First-principles data

TaNbW2 (P2/m), (001) in-plane biaxial strain of +1% / GGA-PBEsol / maximum distance from W to its first-shell neighbors 2.814 angstrom / strain perpendicular to the (001) plane -1.011 %
WMoN2 (C2/m), +1% [010] uniaxial strain / GGA-PBE / maximum distance from W to its first-shell neighbors 2.196 angstrom / mean transverse strain ε_trans -0.243 %
W6C5 (C2/m), +1.5% [100] uniaxial strain / DFT-LDA / maximum distance from W to its first-shell neighbors 2.286 angstrom / mean transverse strain ε_trans -0.405 %
W3C (tritungsten carbide) (Pnma), (010) in-plane biaxial strain of -0.8% / r²SCAN / maximum distance from W to its first-shell neighbors 2.221 angstrom / strain perpendicular to the (010) plane 0.736 %
WTiO4 (Cmmm), pressure: 2 GPa / GGA-PBEsol / maximum distance from W to its first-shell neighbors 2.010 angstrom / (V − V_0)/V_0 -0.759 %
W2Mo (Cmme), (001) in-plane biaxial strain of +1.2% / r²SCAN / maximum distance from W to its first-shell neighbors 2.781 angstrom / strain perpendicular to the (001) plane -0.944 %
WMoSi4 (Cmme), (010) in-plane biaxial strain of +2% / GGA-PBEsol / maximum distance from W to its first-shell neighbors 2.647 angstrom / strain perpendicular to the (010) plane -0.675 %
W2MoO9 (Cmmm), -1.5% [010] uniaxial strain / GGA-PBEsol / maximum distance from W to its first-shell neighbors 1.913 angstrom / mean transverse strain ε_trans 0.209 %
W3MoSi8 (C2/m), -1.5% [100] uniaxial strain / GGA-PBEsol / maximum distance from W to its first-shell neighbors 2.613 angstrom / mean transverse strain ε_trans 0.280 %
HfWO5 (Pm), (100) in-plane biaxial strain of +1.5% / GGA-PBEsol / maximum distance from W to its first-shell neighbors 2.054 angstrom / strain perpendicular to the (100) plane -0.809 %
WMoGeSi3 (Pm), (001) in-plane biaxial strain of -2% / GGA-PBEsol / maximum distance from W to its first-shell neighbors 2.749 angstrom / strain perpendicular to the (001) plane 0.913 %
WMoP2I2 (Pmc21), -1% [001] uniaxial strain / r²SCAN+D3(BJ) / maximum distance from W to its first-shell neighbors 2.990 angstrom / mean transverse strain ε_trans 0.336 %